{"compound": "cobalt monoaluminide (CoAl)", "space_group": "Pm-3m", "system": "Cl at a vacancy trap on the Co sublattice", "method": "r²SCAN", "remark": "not checked against measurements; run without spin, though r2SCAN would give the crystal moments; the small cell strains the interstitial, raising its energy", "common logarithm of the vacancy content per matrix atom that puts half of the Cl in Cl–vacancy complexes at 100 °C": -54.0, "common logarithm of the vacancy content per matrix atom that puts half of the Cl in Cl–vacancy complexes at 400 °C": -30.4, "common logarithm of the vacancy content per matrix atom that puts half of the Cl in Cl–vacancy complexes at 800 °C": -19.5}